First-principles data

Task: estimate the HSEsol result for the Pb_{Sn} defect in Sr-Pt-Ga-Sn compound Sr₂Pt₄Ga₃Sn (space group P-4m2) (1 of 4 replaced).
Answer: average DOS within approximately ±0.4 eV of the Fermi level 0.401 states/eV per atom

Q: What does PET-OMAD-S (machine-learned potential) give for the Hᵢ⁰ defect in Sr-La-Ag-Al compound SrLa₂Ag₂Al₇ (space group C2/m) (36-atom supercell, referenced to the pure elements)?
A: The energy of formation is -0.1 eV.